{"compound": "Hf3In", "space_group": "Pm-3m", "system": "partner: Zn(0001)", "method": "r²SCAN", "work of adhesion to Zn(0001) by r2SCAN [J/m²]": 2.67, "wetting ratio with Zn(0001) by r2SCAN": 3.43}